Simulation summary

r²SCAN gives diffusion of the In_Sc-V_Sc complex in bixbyite Sc2O3 (path: the lowest for long-range travel, charge -3) (remark: a rival form or path lies close; not checked against measurements) a lowest principal value of the elastic dipole difference, saddle point minus orientation-averaged ground state (positive = expansive) of -8.4 eV, a second-largest eigenvalue of the migration dipole tensor P_sad − ⟨P_gs⟩, ground state averaged over its orientations, positive sign for dilation of 1.7 eV and a largest principal value of the saddle-point elastic dipole tensor relative to the orientationally averaged ground-state dipole tensor (positive for lattice expansion) of 5.6 eV.
HSE gives diffusion of the S_As-V_As complex in GaAs (path: the lowest for long-range travel, charge -2) (remark: a rival form or path lies close; the same calculation in r2SCAN missed its lab check) a lowest principal value of the elastic dipole difference, saddle point minus orientation-averaged ground state (positive = expansive) of -22.5 eV, a second-largest eigenvalue of the migration dipole tensor P_sad − ⟨P_gs⟩, ground state averaged over its orientations, positive sign for dilation of 1.6 eV and a largest principal value of the saddle-point elastic dipole tensor relative to the orientationally averaged ground-state dipole tensor (positive for lattice expansion) of 5.5 eV.
GGA-PBEsol gives migration of the Au interstitial in θ-Al2O3 (path: the lowest for long-range travel along one line, charge +1) (remark: a rival form or path lies close; not checked against measurements) a lowest principal value of the elastic dipole difference, saddle point minus orientation-averaged ground state (positive = expansive) of -3.6 eV, a second-largest eigenvalue of the migration dipole tensor P_sad − ⟨P_gs⟩, ground state averaged over its orientations, positive sign for dilation of 2.1 eV and a largest principal value of the saddle-point elastic dipole tensor relative to the orientationally averaged ground-state dipole tensor (positive for lattice expansion) of 7.3 eV.
DD-r²SCAN predicts that migration of the Br interstitial in cubic CaF2 (path: the lowest for long-range travel within one plane, charge -1) (remark: not checked against measurements) has a lowest principal value of the elastic dipole difference, saddle point minus orientation-averaged ground state (positive = expansive) of -8.1 eV, a second-largest eigenvalue of the migration dipole tensor P_sad − ⟨P_gs⟩, ground state averaged over its orientations, positive sign for dilation of -7.7 eV and a largest principal value of the saddle-point elastic dipole tensor relative to the orientationally averaged ground-state dipole tensor (positive for lattice expansion) of 4.3 eV.